Simulation summary

[GGA-PBEsol] Li2CuAl in F-43m: phonon-limited resistivity along the most conductive direction at 300 K = 6.20 μΩ·cm, resistivity anisotropy ρ_max/ρ_min = 1.00, phonon contribution to the electrical resistivity at 77 K (Ziman formula) = 0.70 μΩ·cm, temperature coefficient of the phonon-limited resistivity at 300 K = 0.40 % per K, Drude scattering time τ at 300 K = 13.1 fs, unscreened plasma energy ħω_p calculated with the PBEsol functional = 7.76 eV
[GGA-PBEsol] Ga₂Mg in P6₃/mmc, hexagonal: phonon-limited resistivity along the most conductive direction at 300 K = 16.80 μΩ·cm, resistivity anisotropy ρ_max/ρ_min = 1.25, resistivity of a square wire of width 8 nm at 300 K = 30.0 μΩ·cm, electron–phonon resistivity ρ_e-ph at 300 K times mass density = 88.7 μΩ cm g/cm³
[GGA-PBEsol] Hf2CS MAX phase in P63/mmc: phonon-limited resistivity along the most conductive direction at 300 K = 10.43 μΩ·cm, resistivity anisotropy ρ_max/ρ_min = 1.74, resistivity of a square wire of width 8 nm at 300 K = 35.1 μΩ·cm
[GGA-PBEsol] cubic Laves phase Pt₂Y: phonon-limited resistivity along the most conductive direction at 300 K = 53.73 μΩ·cm, resistivity anisotropy ρ_max/ρ_min = 1.00, phonon contribution to the electrical resistivity at 77 K (Ziman formula) = 12.27 μΩ·cm, temperature coefficient of the phonon-limited resistivity at 300 K = 0.34 % per K, Drude scattering time τ at 300 K = 6.6 fs, unscreened plasma energy ħω_p calculated with the PBEsol functional = 3.72 eV
[GGA-PBEsol] YRh2Ge2 in I4/mmm: phonon-limited resistivity along the most conductive direction at 300 K = 16.23 μΩ·cm, resistivity anisotropy ρ_max/ρ_min = 2.42, resistivity of a square wire of width 8 nm at 300 K = 25.9 μΩ·cm
[GGA-PBEsol] antiperovskite AlLa₃N in Pm-3m, cubic: phonon-limited resistivity along the most conductive direction at 300 K = 32.26 μΩ·cm, resistivity anisotropy ρ_max/ρ_min = 1.00, phonon contribution to the electrical resistivity at 77 K (Ziman formula) = 5.76 μΩ·cm, temperature coefficient of the phonon-limited resistivity at 300 K = 0.36 % per K, Drude scattering time τ at 300 K = 10.6 fs, unscreened plasma energy ħω_p calculated with the PBEsol functional = 3.78 eV
[GGA-PBEsol] ScPd5H4 in C2: phonon-limited resistivity along the most conductive direction at 300 K = 14.55 μΩ·cm, resistivity anisotropy ρ_max/ρ_min = 2.08, phonon contribution to the electrical resistivity at 77 K (Ziman formula) = 3.62 μΩ·cm, temperature coefficient of the phonon-limited resistivity at 300 K = 0.399 % per K, Drude scattering time τ at 300 K = 18.1 fs, unscreened plasma energy ħω_p calculated with the PBEsol functional = 3.68 eV
[GGA-PBEsol] Ba₂Pt in R-3m, rhombohedral: phonon-limited resistivity along the most conductive direction at 300 K = 21.32 μΩ·cm, resistivity anisotropy ρ_max/ρ_min = 1.22, phonon contribution to the electrical resistivity at 77 K (Ziman formula) = 5.22 μΩ·cm, temperature coefficient of the phonon-limited resistivity at 300 K = 0.34 % per K, Drude scattering time τ at 300 K = 31.9 fs, unscreened plasma energy ħω_p calculated with the PBEsol functional = 2.60 eV
[r²SCAN] LaRu2Ge2 in I4/mmm: phonon-limited resistivity along the most conductive direction at 300 K = 11.22 μΩ·cm
[r²SCAN] Br₂La₂P in P-3m1, trigonal: phonon-limited resistivity along the most conductive direction at 300 K = 33.70 μΩ·cm
[GGA-PBEsol] CuPt in P4/mmm, tetragonal: phonon-limited resistivity along the most conductive direction at 300 K = 6.74 μΩ·cm, resistivity anisotropy ρ_max/ρ_min = 1.00, phonon contribution to the electrical resistivity at 77 K (Ziman formula) = 1.31 μΩ·cm, temperature coefficient of the phonon-limited resistivity at 300 K = 0.35 % per K, Drude scattering time τ at 300 K = 15.8 fs, unscreened plasma energy ħω_p calculated with the PBEsol functional = 6.77 eV
[GGA-PBEsol] delafossite CoO₂Pt: phonon-limited resistivity along the most conductive direction at 300 K = 2.70 μΩ·cm, resistivity anisotropy ρ_max/ρ_min = 922.89, phonon contribution to the electrical resistivity at 77 K (Ziman formula) = 0.68 μΩ·cm, temperature coefficient of the phonon-limited resistivity at 300 K = 0.36 % per K, Drude scattering time τ at 300 K = 56.7 fs, unscreened plasma energy ħω_p calculated with the PBEsol functional = 4.62 eV
[r²SCAN] TiB in Cmcm: phonon-limited resistivity along the most conductive direction at 300 K = 8.86 μΩ·cm, resistivity anisotropy ρ_max/ρ_min = 2.85, Ziman resistivity ρ_e-ph at T = 77 K (r²SCAN) = 0.66 μΩ·cm, r2SCAN relative temperature coefficient of the electron-phonon resistivity, d(ln ρ)/dT, at 300 K = 0.472 % per K, Drude momentum relaxation time at T = 300 K calculated with r²SCAN = 14.7 fs, plasma energy ħω_p (r2SCAN) = 4.72 eV
[r²SCAN] BaPtSb in P63/mmc: phonon-limited resistivity along the most conductive direction at 300 K = 43.56 μΩ·cm, resistivity anisotropy ρ_max/ρ_min = 19.12, Ziman resistivity ρ_e-ph at T = 77 K (r²SCAN) = 14.43 μΩ·cm, r2SCAN relative temperature coefficient of the electron-phonon resistivity, d(ln ρ)/dT, at 300 K = 0.34 % per K, Drude momentum relaxation time at T = 300 K calculated with r²SCAN = 4.2 fs, plasma energy ħω_p (r2SCAN) = 4.27 eV
[GGA-PBEsol] CaOs₂Si₂ in I4/mmm, tetragonal: phonon-limited resistivity along the most conductive direction at 300 K = 15.13 μΩ·cm, resistivity anisotropy ρ_max/ρ_min = 5.03, phonon contribution to the electrical resistivity at 77 K (Ziman formula) = 3.17 μΩ·cm, temperature coefficient of the phonon-limited resistivity at 300 K = 0.37 % per K, Drude scattering time τ at 300 K = 17.2 fs, unscreened plasma energy ħω_p calculated with the PBEsol functional = 3.71 eV
[r²SCAN] Al₂Ba in P6/mmm, hexagonal: phonon-limited resistivity along the most conductive direction at 300 K = 47.92 μΩ·cm, resistivity anisotropy ρ_max/ρ_min = 3.64, Ziman resistivity ρ_e-ph at T = 77 K (r²SCAN) = 10.12 μΩ·cm, r2SCAN relative temperature coefficient of the electron-phonon resistivity, d(ln ρ)/dT, at 300 K = 0.37 % per K, Drude momentum relaxation time at T = 300 K calculated with r²SCAN = 10.2 fs, plasma energy ħω_p (r2SCAN) = 2.75 eV
[GGA-PBEsol] AlFeIr₂ in Fm-3m, cubic: phonon-limited resistivity along the most conductive direction at 300 K = 7.71 μΩ·cm, average phonon-limited current spin polarization = 92 %, unsigned mean current spin polarisation with phonon scattering alone = 92 %, highest spin polarisation of the phonon-limited conductivity along any direction = 92 %
[GGA-PBEsol] TaBeB in P63/mmc: phonon-limited resistivity along the most conductive direction at 300 K = 9.19 μΩ·cm, resistivity anisotropy ρ_max/ρ_min = 1.09, resistivity of a square wire of width 8 nm at 300 K = 50.8 μΩ·cm
[GGA-PBEsol] MoP in P-6m2: phonon-limited resistivity along the most conductive direction at 300 K = 8.30 μΩ·cm, resistivity anisotropy ρ_max/ρ_min = 1.39, phonon contribution to the electrical resistivity at 77 K (Ziman formula) = 0.89 μΩ·cm, temperature coefficient of the phonon-limited resistivity at 300 K = 0.41 % per K, Drude scattering time τ at 300 K = 15.5 fs, unscreened plasma energy ħω_p calculated with the PBEsol functional = 5.56 eV
[r²SCAN] BaAuGe in P-6m2: phonon-limited resistivity along the most conductive direction at 300 K = 47.74 μΩ·cm, resistivity anisotropy ρ_max/ρ_min = 8.27, Ziman resistivity ρ_e-ph at T = 77 K (r²SCAN) = 15.08 μΩ·cm, r2SCAN relative temperature coefficient of the electron-phonon resistivity, d(ln ρ)/dT, at 300 K = 0.34 % per K, Drude momentum relaxation time at T = 300 K calculated with r²SCAN = 4.2 fs, plasma energy ħω_p (r2SCAN) = 4.15 eV
[r²SCAN] Al₃Ca₂Li in R-3m, rhombohedral: phonon-limited resistivity along the most conductive direction at 300 K = 17.24 μΩ·cm, resistivity anisotropy ρ_max/ρ_min = 2.17, Ziman resistivity ρ_e-ph at T = 77 K (r²SCAN) = 2.46 μΩ·cm, r2SCAN relative temperature coefficient of the electron-phonon resistivity, d(ln ρ)/dT, at 300 K = 0.38 % per K, Drude momentum relaxation time at T = 300 K calculated with r²SCAN = 9.7 fs, plasma energy ħω_p (r2SCAN) = 4.91 eV
[GGA-PBEsol] B₄Mn₂W in Immm, orthorhombic: phonon-limited resistivity along the most conductive direction at 300 K = 10.15 μΩ·cm, average phonon-limited current spin polarization = 38 %, unsigned mean current spin polarisation with phonon scattering alone = 38 %, highest spin polarisation of the phonon-limited conductivity along any direction = 54 %
[GGA-PBEsol] gamma-TiAl in P4/mmm: phonon-limited resistivity along the most conductive direction at 300 K = 16.43 μΩ·cm, resistivity anisotropy ρ_max/ρ_min = 1.80, phonon contribution to the electrical resistivity at 77 K (Ziman formula) = 2.40 μΩ·cm, temperature coefficient of the phonon-limited resistivity at 300 K = 0.38 % per K, Drude scattering time τ at 300 K = 10.4 fs, unscreened plasma energy ħω_p calculated with the PBEsol functional = 4.93 eV
[GGA-PBEsol] AlLi₂Pt in F-43m, cubic: phonon-limited resistivity along the most conductive direction at 300 K = 7.14 μΩ·cm, resistivity anisotropy ρ_max/ρ_min = 1.00, phonon contribution to the electrical resistivity at 77 K (Ziman formula) = 1.03 μΩ·cm, temperature coefficient of the phonon-limited resistivity at 300 K = 0.39 % per K, Drude scattering time τ at 300 K = 12.5 fs, unscreened plasma energy ħω_p calculated with the PBEsol functional = 7.40 eV
[GGA-PBEsol] CaHNiP in P4/nmm, tetragonal: phonon-limited resistivity along the most conductive direction at 300 K = 20.01 μΩ·cm, resistivity anisotropy ρ_max/ρ_min = 11.21, resistivity of a square wire of width 8 nm at 300 K = 28.1 μΩ·cm
[GGA-PBEsol] LiTa2S4 in P-3m1: phonon-limited resistivity along the most conductive direction at 300 K = 46.56 μΩ·cm, resistivity anisotropy ρ_max/ρ_min = 18.94, phonon contribution to the electrical resistivity at 77 K (Ziman formula) = 9.90 μΩ·cm, temperature coefficient of the phonon-limited resistivity at 300 K = 0.38 % per K, Drude scattering time τ at 300 K = 9.7 fs, unscreened plasma energy ħω_p calculated with the PBEsol functional = 2.72 eV
[r²SCAN] Ni₂YZn₃ in P6/mmm, hexagonal: phonon-limited resistivity along the most conductive direction at 300 K = 8.28 μΩ·cm, resistivity anisotropy ρ_max/ρ_min = 2.22, Ziman resistivity ρ_e-ph at T = 77 K (r²SCAN) = 2.14 μΩ·cm, r2SCAN relative temperature coefficient of the electron-phonon resistivity, d(ln ρ)/dT, at 300 K = 0.358 % per K, Drude momentum relaxation time at T = 300 K calculated with r²SCAN = 11.4 fs, plasma energy ħω_p (r2SCAN) = 5.74 eV
[GGA-PBEsol] CuNiSn₂ in P6₃/mmc, hexagonal: phonon-limited resistivity along the most conductive direction at 300 K = 6.83 μΩ·cm, resistivity anisotropy ρ_max/ρ_min = 2.01, phonon contribution to the electrical resistivity at 77 K (Ziman formula) = 1.39 μΩ·cm, temperature coefficient of the phonon-limited resistivity at 300 K = 0.36 % per K, Drude scattering time τ at 300 K = 19.1 fs, unscreened plasma energy ħω_p calculated with the PBEsol functional = 5.59 eV
[GGA-PBEsol] ThCr2Si2-type Ir₂Si₂Y: phonon-limited resistivity along the most conductive direction at 300 K = 11.03 μΩ·cm, resistivity anisotropy ρ_max/ρ_min = 2.25, phonon contribution to the electrical resistivity at 77 K (Ziman formula) = 2.52 μΩ·cm, temperature coefficient of the phonon-limited resistivity at 300 K = 0.38 % per K, Drude scattering time τ at 300 K = 14.1 fs, unscreened plasma energy ħω_p calculated with the PBEsol functional = 4.45 eV
[GGA-PBEsol] AgHf₂Nb₄ in I4/mmm, tetragonal: phonon-limited resistivity along the most conductive direction at 300 K = 30.60 μΩ·cm, resistivity anisotropy ρ_max/ρ_min = 2.75, phonon contribution to the electrical resistivity at 77 K (Ziman formula) = 6.61 μΩ·cm, temperature coefficient of the phonon-limited resistivity at 300 K = 0.36 % per K, Drude scattering time τ at 300 K = 5.1 fs, unscreened plasma energy ħω_p calculated with the PBEsol functional = 4.99 eV
[GGA-PBEsol] SnNbS2 in P-6m2: phonon-limited resistivity along the most conductive direction at 300 K = 19.17 μΩ·cm, resistivity anisotropy ρ_max/ρ_min = 3.41, phonon contribution to the electrical resistivity at 77 K (Ziman formula) = 4.75 μΩ·cm, temperature coefficient of the phonon-limited resistivity at 300 K = 0.36 % per K, Drude scattering time τ at 300 K = 10.6 fs, unscreened plasma energy ħω_p calculated with the PBEsol functional = 4.30 eV
[r²SCAN] NiTe in R-3m, rhombohedral: phonon-limited resistivity along the most conductive direction at 300 K = 18.86 μΩ·cm